Relaxed structures from a DFT study of Ge on Hf's site near the interface of amorphous HfO2 on amorphous InGaZn4O7

They can include metastable forms and reference structures, such as a clean host or a free molecule. Learned potentials proposed many of the starting structures, and made any amorphous part.

A periodic cell (Ga11GeHf39In11O157Zn44, charge +2), relaxed in r2SCAN:
263
Lattice="11 0 0 0 11 0 0 0 26.5684" pbc="T T T"
O 4.386 8.591 0.085
O 10.934 7.118 0.538
O 2.943 6.45 0.61
In 1.506 2.502 0.846
O 6.756 8.977 0.906
O 9.707 9.504 0.856
Zn 0.155 10.788 1.048
Zn 7.326 7.118 1.115
O 6.158 5.56 1.312
Zn 2.854 8.367 1.392
Zn 5.867 1.798 1.452
O 1.276 4.469 1.46
O 1.857 9.963 1.469
O 5.149 10.976 1.527
In 7.974 10.524 1.566
O 10.863 1.577 2.006
Zn 4.395 6.001 1.952
Zn 3.309 0.042 2.188
Zn 10.162 7.927 2.181
O 7.79 1.454 2.281
O 2.618 1.853 2.494
Zn 5.535 9.15 2.509
O 5.37 3.255 2.594
O 8.884 4.128 2.665
Zn 6.909 4.365 2.694
Ga 9.295 2.365 2.752
O 8.412 7.257 2.779
O 4.221 7.812 2.829
Zn 1.439 5.162 3.224
O 3.421 5.437 3.609
O 7.038 9.963 3.58
Zn 0.967 1.836 3.732
O 0.096 6.509 3.653
In 3.715 3.221 3.766
O 10.247 9.168 3.913
O 3.968 10.567 4.039
In 9.033 5.702 4.118
Zn 5.769 0.225 4.403
Zn 8.193 8.67 4.43
O 9.944 1.876 4.498
O 1.696 3.527 4.457
Ga 3.63 7.085 4.547
O 7.077 4.87 4.624
O 2.179 8.348 4.594
Zn 10.117 10.936 4.71
Ga 0.389 7.949 4.782
O 1.243 0.294 5.135
O 5.006 2.055 5.055
Ga 2.714 10.028 5.205
Zn 6.35 3.355 5.476
O 8.259 7.192 5.674
O 5.035 7.385 5.692
O 10.027 4.943 5.863
Zn 1.02 4.665 5.956
Zn 9.539 3.052 6.099
Zn 6.51 6.137 6.079
O 8.896 10.413 6.123
O 2.315 6.071 6.336
O 5.987 10.837 6.404
O 0.065 7.948 6.592
Ga 1.148 1.329 6.697
Zn 5.345 8.975 6.744
Zn 4.649 1.297 6.792
O 7.747 2.407 6.752
O 5.344 4.504 6.895
O 3.272 9.481 6.92
Ga 7.67 0.49 6.955
O 0.417 2.971 6.98
In 9.461 6.554 7.317
O 2.83 1.121 7.442
Zn 10.165 9.568 7.381
Zn 3.684 5.278 7.46
Zn 1.958 7.641 7.586
O 0.1 0.277 7.806
O 7.638 5.497 7.977
In 6.588 3.624 8.411
O 6.338 8.328 8.351
O 5.218 2.005 8.539
Ga 2.652 10.448 8.502
O 10.702 5.569 8.729
O 7.693 0.236 8.771
Zn 0.628 3.861 8.776
O 9.397 8.409 8.794
O 2.6 4.128 8.906
O 3.518 6.884 8.866
O 1.476 9.059 8.92
Zn 3.313 2.345 9.231
Zn 4.624 8.366 9.446
Ga 0.241 0.938 9.529
Zn 5.799 0.522 9.618
In 6.71 6.462 9.566
O 4.217 10.262 9.612
In 7.695 9.322 9.837
O 2.045 0.767 9.885
O 10.697 2.6 9.964
O 5.382 4.868 10.078
In 10.905 8.974 10.342
O 7.373 3.037 10.402
In 3.322 5.484 10.437
Ga 10.285 5.938 10.45
Zn 8.332 1.314 10.479
O 10.075 10.951 10.525
O 8.428 6.163 10.832
O 6.064 8.002 10.865
O 4.021 2.125 11.105
O 0.51 7.135 11.118
O 6.946 10.994 11.151
Zn 5.569 3.319 11.389
In 3.377 0.011 11.534
Zn 8.397 4.284 11.49
O 8.939 8.862 11.555
O 10.39 4.571 11.718
Zn 10.686 2.644 11.956
O 1.623 9.826 11.959
O 2.257 4.617 12.058
O 3.737 6.89 12.111
Zn 2.094 7.968 12.103
Zn 2.657 2.683 12.434
Zn 9.306 10.607 12.364
Zn 8.32 7.323 12.538
O 9.054 1.587 12.596
Ga 5.182 7.986 12.559
O 4.74 9.779 12.617
Zn 0.584 5.494 12.996
Zn 6.412 10.802 13.011
O 0.945 1.868 13.246
O 5.042 4 13.201
O 8.059 4.231 13.376
O 3.612 0.941 13.52
O 6.535 7.048 13.46
Zn 3.432 5.19 13.574
Zn 1.05 10.857 13.618
O 1.438 7.175 13.745
O 6.441 1.661 13.796
Zn 6.388 5.116 13.935
O 9.604 6.568 13.854
O 10.25 9.91 13.933
Ga 8.098 2.449 13.962
O 7.229 9.56 14.293
O 2.812 3.239 14.404
Zn 10.757 8.046 14.354
O 0.043 4.172 14.56
Zn 4.018 10.29 14.629
Hf 4.708 2.291 14.686
O 4.479 8.292 14.752
Ge 1.151 2.847 14.966
O 2.041 9.908 15.038
Hf 9.256 5.098 15.214
O 3.107 5.795 15.42
Hf 2.574 7.72 15.4
Hf 8.841 10.16 15.443
Hf 6.547 7.83 15.516
O 9.926 1.198 15.561
O 7.256 5.718 15.631
O 8.431 3.22 15.665
O 0.372 1.298 15.819
O 4.766 0.732 16.022
O 5.008 3.781 16.094
O 8.489 8.225 16.116
O 0.653 7.759 16.171
O 7.627 0.539 16.321
O 1.721 3.336 16.661
O 10.313 9.816 16.746
O 9.661 5.836 17.004
O 5.402 6.691 16.969
O 5.955 9.179 16.97
Hf 1.32 10.158 17.021
Hf 3.302 4.652 17.098
O 2.917 8.801 17.173
Hf 8.789 1.976 17.348
Hf 6.503 4.877 17.456
Hf 10.165 7.815 17.535
Hf 5.91 0.147 17.562
O 2.046 0.73 17.898
O 10.209 3.422 18.055
O 7.407 3.2 18.211
Hf 4.511 8.033 18.16
O 10.281 0.904 18.335
O 2.928 6.283 18.269
Hf 0.917 2.283 18.391
O 4.847 4.449 18.509
O 0.568 9.126 18.712
O 7.648 0.607 18.796
O 7.656 5.985 18.765
O 8.802 8.696 18.905
O 4.781 10.005 18.891
O 2.318 3.824 19.033
O 0.08 6.539 19.053
O 5.203 1.607 19.163
Hf 9.501 5.051 19.153
Hf 9.346 10.614 19.627
O 5.594 7.496 19.808
Hf 1.777 5.678 19.992
Hf 4.192 3.305 20.057
Hf 7.662 7.688 20.257
O 0.706 2.029 20.429
Hf 7.217 2.104 20.385
Hf 4.434 0.075 20.515
O 8.644 3.672 20.46
O 2.708 7.552 20.614
Hf 1.206 8.947 20.559
O 2.455 10.479 20.553
O 10.944 4.642 20.696
O 8.991 1.19 20.849
O 8.973 6.409 20.924
O 10.867 10.432 21.034
O 5.882 3.542 21.067
O 3.416 1.762 21.166
O 3.424 4.918 21.165
O 8.333 9.566 21.253
O 6.242 0.536 21.357
Hf 10.125 2.771 21.523
Hf 4.675 7.445 21.672
O 4.723 9.518 21.834
Hf 1.642 0.865 21.866
O 10.945 7.998 22.034
O 6.709 8.011 22.132
O 1.339 5.917 22.303
Hf 10.162 5.907 22.474
O 5.683 5.927 22.573
O 7.657 2.522 22.655
Hf 6.61 10.049 22.698
O 10.843 1.16 22.935
O 1.611 3.116 22.851
O 1.614 9.699 22.917
Hf 9.901 9.908 22.856
Hf 6.465 4.124 23.005
Hf 2.809 4.588 23.102
O 10.23 3.949 23.182
O 3.542 7.36 23.344
O 8.219 5.51 23.434
Hf 1.498 7.675 23.473
O 8.282 10.922 23.536
O 4.542 3.505 23.612
O 2.458 0.947 23.756
O 8.821 8.312 23.769
Hf 7.097 7.12 24.094
O 5.692 0.619 24.203
Hf 0.44 2.464 24.53
O 10.896 6.726 24.462
O 6.05 8.926 24.471
Hf 7.687 1.525 24.632
O 10.792 9.688 24.717
O 2.386 5.699 24.783
Hf 4.063 1.888 24.862
Zn 9.081 4.176 24.902
O 7.149 3.6 24.98
Hf 1.853 10.429 24.973
O 9.489 2.101 25.098
O 5.588 6.103 25.202
O 2.12 8.418 25.275
Hf 3.89 7.138 25.433
O 2.34 2.944 25.522
Hf 9.829 8.126 25.648
O 10.921 4.133 25.714
O 3.645 0.042 25.796
O 8.163 7.038 25.901
O 0.812 0.883 26.016
Hf 5.536 10.181 26.067
O 7.254 0.386 26.29
Zn 5.895 4.414 26.289
O 5.081 2.62 26.394
Hf 1.065 5.639 26.399

A periodic cell (Ga11GeHf39In11O157Zn44), relaxed in r2SCAN:
263
Lattice="11 0 0 0 11 0 0 0 26.5684" pbc="T T T"
O 4.393 8.618 0.182
O 10.978 7.113 0.566
O 2.963 6.482 0.674
In 1.464 2.517 0.832
O 6.783 8.958 0.928
O 9.726 9.486 0.88
Zn 0.165 10.778 1.037
Zn 7.348 7.096 1.117
O 6.178 5.54 1.326
Zn 5.913 1.784 1.438
O 1.321 4.475 1.473
Zn 2.857 8.354 1.481
O 1.856 9.948 1.504
O 5.174 10.972 1.544
In 8.002 10.495 1.605
O 10.851 1.569 2.011
Zn 4.428 5.996 1.982
Zn 3.322 0.05 2.148
Zn 10.164 7.915 2.182
O 7.793 1.427 2.331
O 2.62 1.849 2.462
Zn 5.541 9.119 2.508
O 5.389 3.236 2.579
O 8.893 4.112 2.677
Zn 6.92 4.35 2.7
Ga 9.296 2.348 2.775
O 8.424 7.244 2.787
O 4.247 7.781 2.894
Zn 1.466 5.159 3.224
O 3.447 5.401 3.62
O 7.043 9.94 3.585
Zn 0.981 1.819 3.697
In 3.725 3.195 3.735
O 0.103 6.48 3.654
O 10.251 9.152 3.909
O 3.976 10.562 4.005
In 9.031 5.698 4.121
Zn 5.775 0.221 4.365
O 1.707 3.504 4.436
O 9.95 1.855 4.511
Zn 8.206 8.686 4.476
O 7.079 4.862 4.628
Ga 3.616 7.029 4.603
O 2.179 8.326 4.561
Zn 10.134 10.919 4.716
Ga 0.393 7.93 4.762
O 5.023 2.037 5.02
O 1.25 0.269 5.061
Ga 2.721 10.01 5.153
Zn 6.359 3.337 5.464
O 8.251 7.179 5.673
O 5.027 7.348 5.738
Zn 1.024 4.666 5.909
O 10.024 4.937 5.862
Zn 9.54 3.042 6.096
Zn 6.511 6.117 6.098
O 8.869 10.352 6.084
O 2.351 6.073 6.266
O 5.986 10.818 6.372
Ga 1.162 1.325 6.613
O 0.066 7.903 6.564
O 7.746 2.393 6.72
Zn 5.342 8.964 6.747
Zn 4.662 1.286 6.757
Ga 7.67 0.476 6.908
O 0.441 2.969 6.901
O 5.311 4.464 6.867
O 3.271 9.453 6.868
O 2.837 1.097 7.341
In 9.438 6.547 7.322
Zn 10.186 9.533 7.356
Zn 3.683 5.282 7.46
Zn 1.975 7.643 7.53
O 0.066 0.275 7.665
O 7.58 5.51 7.963
In 6.53 3.635 8.415
O 6.318 8.331 8.363
Ga 2.636 10.434 8.433
O 5.19 1.988 8.512
O 7.677 0.252 8.722
Zn 0.589 3.833 8.696
O 10.636 5.519 8.724
O 9.38 8.351 8.734
O 1.428 9.056 8.808
O 2.554 4.127 8.861
O 3.481 6.886 8.855
Zn 3.275 2.339 9.195
Ga 0.187 0.895 9.412
Zn 4.609 8.363 9.473
Zn 5.721 0.496 9.606
In 6.692 6.446 9.599
O 4.157 10.249 9.578
O 2 0.762 9.74
O 10.557 2.556 9.747
In 7.708 9.329 9.784
O 5.305 4.876 10.026
Zn 8.242 1.374 10.335
In 10.929 8.887 10.298
O 10.069 10.81 10.331
O 7.293 3.113 10.4
In 3.259 5.462 10.414
Ga 10.241 5.848 10.458
O 8.394 6.088 10.868
O 6.052 7.986 10.877
O 3.954 2.143 11.061
O 0.521 7.032 11.055
O 6.902 10.967 11.075
Zn 5.494 3.325 11.373
In 3.217 0.077 11.501
O 8.909 8.823 11.494
Zn 8.361 4.242 11.624
Zn 10.752 2.568 11.736
O 10.383 4.492 11.736
O 1.582 9.716 11.82
Zn 2.117 7.918 12.024
O 2.249 4.615 12.091
O 3.745 6.859 12.088
O 9.017 1.61 12.186
Zn 9.337 10.631 12.18
O 1.075 1.496 12.541
Zn 2.587 2.684 12.529
Zn 8.23 7.34 12.523
O 4.636 9.781 12.511
Ga 5.156 8.001 12.573
Zn 6.299 10.801 12.909
Zn 0.582 5.498 12.993
O 5.026 4.013 13.179
O 3.714 0.995 13.473
O 8.113 4.114 13.549
Zn 3.494 5.253 13.508
O 6.476 7.012 13.479
Zn 0.989 10.834 13.498
O 6.431 1.652 13.703
Ga 8.173 2.266 13.736
O 1.407 7.249 13.69
O 9.566 6.653 13.806
O 10.201 9.959 13.786
Zn 6.401 5.017 14.123
Zn 10.73 8.139 14.254
O 7.12 9.609 14.273
O 2.695 3.14 14.542
Zn 4.048 10.377 14.614
Hf 4.739 2.283 14.673
O 0.146 4.478 14.724
O 4.48 8.392 14.707
O 9.168 1.349 14.938
O 2.048 10.045 14.977
O 3.129 5.903 15.305
Hf 2.556 7.832 15.308
Hf 8.752 10.299 15.306
Hf 9.303 5.352 15.351
Ge 1.244 3.344 15.52
Hf 6.511 7.862 15.53
O 7.309 5.899 15.692
O 5.262 3.905 15.918
O 4.875 0.788 16.032
O 8.413 3.72 16.144
O 0.654 7.906 16.092
O 8.512 8.328 16.079
O 0.291 2.086 16.279
O 10.369 10.076 16.506
O 7.762 0.391 16.695
O 5.213 6.659 16.881
Hf 9.13 2.013 16.979
O 2.02 3.868 17.02
O 5.958 9.138 17.023
Hf 1.371 10.273 16.987
Hf 3.714 5.05 17.091
O 9.846 6.071 17.137
O 2.897 8.819 17.143
Hf 6.8 4.457 17.393
Hf 10.131 8.066 17.422
Hf 5.968 0.136 17.688
O 2.045 0.842 17.905
O 7.446 2.679 18.206
O 10.302 3.593 18.208
Hf 4.511 8.045 18.189
O 10.196 1.001 18.401
Hf 0.958 2.421 18.489
O 5.009 4.23 18.464
O 3.121 6.353 18.49
O 0.438 9.342 18.599
O 7.69 5.684 18.681
O 8.831 8.647 18.931
O 4.691 9.987 18.895
O 7.406 0.136 19.173
O 5.164 1.551 19.224
Hf 9.581 5.159 19.249
O 0.327 6.827 19.372
O 2.297 3.789 19.465
Hf 9.327 10.629 19.608
O 5.672 7.504 19.825
Hf 4.216 3.259 20.098
Hf 1.836 5.664 20.21
Hf 7.22 1.986 20.28
O 8.625 3.651 20.412
Hf 7.685 7.786 20.369
Hf 1.068 8.77 20.413
O 0.609 1.99 20.502
O 2.39 10.348 20.523
Hf 4.378 10.993 20.56
O 10.912 4.7 20.828
O 2.693 7.595 20.819
O 8.961 1.131 20.88
O 8.939 6.427 20.973
O 5.933 3.412 21.127
O 10.863 10.327 21.052
O 3.363 1.683 21.168
O 3.673 5.087 21.247
O 8.361 9.518 21.325
O 6.145 0.565 21.488
Hf 10.005 2.752 21.583
Hf 4.711 7.325 21.68
Hf 1.587 0.747 21.814
O 4.709 9.444 21.861
O 10.964 7.948 22.075
O 6.697 8.014 22.21
O 1.431 5.882 22.366
Hf 10.205 5.902 22.529
O 7.913 2.533 22.732
O 5.826 5.876 22.661
Hf 6.546 10.079 22.77
O 1.778 3.225 22.936
Hf 9.908 9.857 22.88
O 10.856 1.145 22.953
Hf 6.589 4.045 22.994
O 1.603 9.713 22.98
O 10.333 3.921 23.246
Hf 2.998 4.651 23.18
O 3.64 7.274 23.394
Hf 1.605 7.696 23.424
O 8.316 5.472 23.49
O 4.669 3.46 23.643
O 8.291 10.86 23.589
O 2.399 0.968 23.765
O 8.88 8.229 23.787
Hf 7.121 7.074 24.114
O 5.741 0.563 24.253
Hf 0.562 2.47 24.478
O 0.018 6.721 24.494
O 6.047 8.873 24.55
Hf 7.799 1.495 24.687
O 10.784 9.691 24.772
Hf 4.077 1.866 24.863
Zn 9.164 4.121 24.942
O 2.514 5.66 24.883
O 7.209 3.563 25.015
Hf 1.849 10.425 24.986
O 9.58 2.071 25.146
O 5.622 6.106 25.276
O 2.182 8.412 25.252
Hf 3.943 7.168 25.5
O 2.417 2.907 25.566
Hf 9.88 8.088 25.656
O 3.668 0.017 25.779
O 0.016 4.093 25.764
O 8.21 7.007 25.93
O 0.848 0.878 26.051
Hf 5.566 10.177 26.099
O 7.294 0.382 26.345
Zn 5.919 4.385 26.283
O 5.119 2.585 26.387
Hf 1.121 5.647 26.406

A periodic cell (Ga11GeHf39In11O157Zn44, charge +1, net moment 1 μB), relaxed in r2SCAN:
263
Lattice="11 0 0 0 11 0 0 0 26.5684" pbc="T T T"
O 4.381 8.584 0.085
O 10.929 7.111 0.535
O 2.943 6.437 0.613
In 1.504 2.496 0.855
O 6.744 8.969 0.92
O 9.702 9.496 0.853
Zn 7.326 7.114 1.126
Zn 0.144 10.785 1.06
O 6.157 5.557 1.31
Zn 2.865 8.356 1.423
O 1.869 9.964 1.397
Zn 5.867 1.791 1.464
O 1.263 4.463 1.459
O 5.152 10.97 1.525
In 7.969 10.51 1.583
O 10.861 1.571 2.006
Zn 4.401 5.996 1.973
Zn 3.307 0.035 2.179
Zn 10.159 7.916 2.187
O 7.79 1.449 2.275
O 2.619 1.843 2.494
Zn 5.527 9.134 2.542
O 5.362 3.258 2.579
O 8.883 4.126 2.657
Zn 6.906 4.36 2.699
Ga 9.292 2.362 2.758
O 8.41 7.255 2.779
O 4.207 7.796 2.847
Zn 1.433 5.155 3.224
O 3.418 5.416 3.602
O 0.095 6.514 3.639
O 7.035 9.959 3.585
Zn 0.965 1.83 3.739
In 3.718 3.212 3.775
O 10.248 9.17 3.903
O 3.97 10.56 4.026
In 9.033 5.7 4.119
Zn 5.769 0.229 4.407
O 1.691 3.522 4.448
O 9.943 1.874 4.499
Zn 8.2 8.686 4.461
O 7.08 4.866 4.62
Ga 3.591 7.038 4.602
O 2.174 8.352 4.572
Zn 10.125 10.935 4.72
Ga 0.388 7.952 4.776
O 1.245 0.289 5.132
O 5.015 2.051 5.052
Ga 2.719 10.022 5.2
Zn 6.366 3.349 5.489
O 8.269 7.188 5.673
O 5.045 7.377 5.68
Zn 1.04 4.67 5.947
O 10.046 4.947 5.857
Zn 9.553 3.055 6.107
Zn 6.517 6.132 6.085
O 8.895 10.38 6.114
O 2.37 6.088 6.27
O 5.99 10.831 6.402
O 0.086 7.941 6.591
Ga 1.155 1.328 6.696
O 7.762 2.394 6.746
Zn 5.354 8.964 6.734
Zn 4.661 1.3 6.797
Ga 7.679 0.477 6.947
O 5.355 4.497 6.896
O 3.268 9.46 6.915
O 0.436 2.98 6.974
In 9.474 6.552 7.32
O 2.837 1.105 7.434
Zn 10.184 9.565 7.386
Zn 3.695 5.274 7.464
Zn 1.982 7.661 7.569
O 0.08 0.295 7.799
O 7.658 5.487 7.969
O 6.346 8.317 8.341
In 6.607 3.611 8.413
O 5.219 2.001 8.548
Ga 2.663 10.446 8.503
O 10.722 5.572 8.734
O 7.699 0.229 8.767
Zn 0.636 3.858 8.775
O 9.41 8.406 8.796
O 2.609 4.129 8.894
O 3.503 6.884 8.852
O 1.47 9.073 8.916
Zn 3.319 2.346 9.236
Zn 4.632 8.357 9.423
Ga 0.247 0.94 9.528
Zn 5.808 0.51 9.614
In 6.721 6.45 9.557
O 4.223 10.253 9.617
In 7.702 9.313 9.832
O 2.053 0.769 9.883
O 10.707 2.603 9.973
O 5.381 4.869 10.088
In 10.908 8.973 10.346
O 7.378 3.032 10.417
In 3.321 5.484 10.434
Zn 8.341 1.312 10.464
Ga 10.297 5.932 10.454
O 10.081 10.958 10.533
O 8.438 6.161 10.838
O 6.069 8.001 10.854
O 4.014 2.129 11.121
O 0.516 7.134 11.134
O 6.96 10.994 11.156
Zn 5.569 3.319 11.39
In 3.389 0.012 11.537
Zn 8.403 4.281 11.496
O 8.945 8.865 11.563
O 10.395 4.57 11.733
Zn 10.685 2.639 11.961
O 1.636 9.831 11.973
O 2.256 4.624 12.07
O 3.746 6.885 12.133
Zn 2.103 7.968 12.104
Zn 2.651 2.692 12.438
Zn 9.301 10.613 12.365
Zn 8.329 7.32 12.535
Ga 5.197 7.987 12.531
O 9.064 1.588 12.624
O 4.747 9.775 12.635
Zn 0.594 5.498 12.998
Zn 6.421 10.804 13.013
O 5.05 3.999 13.218
O 0.945 1.872 13.271
O 8.07 4.239 13.392
O 3.621 0.94 13.54
O 6.536 7.061 13.467
Zn 3.445 5.201 13.574
Zn 1.056 10.856 13.618
O 6.447 1.661 13.815
O 1.442 7.188 13.757
Zn 6.396 5.127 13.929
O 9.604 6.576 13.868
O 10.251 9.918 13.944
Ga 8.101 2.454 13.974
O 7.222 9.568 14.317
O 2.817 3.246 14.413
Zn 10.76 8.054 14.353
O 0.047 4.181 14.581
Zn 4.024 10.292 14.637
Hf 4.711 2.293 14.691
O 4.478 8.306 14.802
Ge 1.155 2.851 14.972
O 2.039 9.917 15.055
Hf 9.258 5.101 15.218
O 3.109 5.802 15.431
Hf 2.574 7.727 15.409
Hf 8.842 10.167 15.449
Hf 6.545 7.837 15.521
O 9.929 1.206 15.584
O 7.255 5.726 15.637
O 8.425 3.227 15.684
O 0.371 1.314 15.853
O 4.772 0.743 16.043
O 5.012 3.785 16.111
O 8.491 8.231 16.125
O 0.65 7.77 16.183
O 7.63 0.544 16.337
O 1.729 3.339 16.671
O 10.308 9.824 16.76
O 9.657 5.838 17.014
O 5.405 6.691 16.984
O 5.964 9.18 16.992
Hf 1.316 10.16 17.03
Hf 3.308 4.654 17.102
O 2.907 8.801 17.197
Hf 8.789 1.98 17.361
Hf 6.504 4.877 17.458
Hf 10.159 7.819 17.539
Hf 5.914 0.15 17.573
O 2.049 0.728 17.912
O 10.212 3.426 18.067
O 7.408 3.203 18.228
Hf 4.513 8.039 18.165
O 2.928 6.281 18.281
O 10.282 0.909 18.35
Hf 0.921 2.283 18.392
O 4.851 4.452 18.521
O 0.553 9.134 18.727
O 7.651 0.609 18.81
O 7.655 5.987 18.776
O 8.796 8.699 18.913
O 4.778 10.009 18.901
O 2.321 3.821 19.043
O 0.081 6.543 19.06
O 5.204 1.609 19.175
Hf 9.503 5.055 19.159
Hf 9.351 10.613 19.635
O 5.592 7.501 19.815
Hf 1.779 5.678 19.996
Hf 4.194 3.305 20.062
Hf 7.661 7.687 20.263
O 0.716 2.026 20.434
Hf 7.221 2.107 20.398
Hf 4.435 0.075 20.526
O 8.648 3.675 20.472
O 2.708 7.553 20.623
Hf 1.206 8.946 20.566
O 2.457 10.477 20.563
O 10.95 4.641 20.696
O 8.996 1.193 20.859
O 8.976 6.412 20.931
O 10.871 10.434 21.045
O 5.882 3.544 21.076
O 3.419 1.761 21.182
O 3.425 4.919 21.17
O 8.338 9.566 21.262
O 6.246 0.532 21.362
Hf 10.136 2.772 21.523
Hf 4.674 7.446 21.679
O 4.723 9.519 21.846
Hf 1.643 0.86 21.878
O 10.946 8 22.037
O 6.709 8.014 22.137
O 1.339 5.915 22.306
Hf 10.162 5.906 22.482
O 5.686 5.927 22.57
O 7.646 2.519 22.662
Hf 6.612 10.05 22.709
O 10.842 1.162 22.937
O 1.612 3.114 22.856
O 1.62 9.697 22.93
Hf 9.902 9.908 22.864
Hf 6.465 4.125 23.015
Hf 2.809 4.587 23.106
O 10.229 3.949 23.18
O 3.543 7.352 23.35
O 8.219 5.51 23.439
Hf 1.499 7.674 23.477
O 8.285 10.924 23.541
O 4.542 3.505 23.617
O 2.441 0.945 23.776
O 8.82 8.312 23.773
Hf 7.095 7.12 24.1
O 5.695 0.614 24.2
Hf 0.446 2.454 24.536
O 10.892 6.724 24.457
O 6.055 8.925 24.476
Hf 7.684 1.522 24.644
O 10.792 9.685 24.723
O 2.382 5.69 24.784
Hf 4.063 1.883 24.865
Zn 9.086 4.17 24.904
O 7.155 3.6 24.987
Hf 1.855 10.42 25.003
O 9.49 2.098 25.097
O 5.586 6.094 25.197
O 2.115 8.402 25.28
Hf 3.886 7.126 25.444
O 2.346 2.939 25.532
O 10.925 4.129 25.708
Hf 9.827 8.124 25.654
O 3.653 0.038 25.795
O 8.158 7.04 25.904
O 0.805 0.883 26.019
Hf 5.539 10.172 26.082
O 7.264 0.368 26.289
Zn 5.898 4.407 26.3
O 5.096 2.605 26.386
Hf 1.066 5.634 26.405
